Calculated properties

Pd5Nb4 (space group I4/mmm), V_Pd^0 center (next to 4 Nb and 8 Pd), 27-site supercell, μ_Pd at the Pd-rich limit by r2SCAN-L (remark: doubtful: it includes the strain energy of another functional's geometry) → formation energy 1.82 eV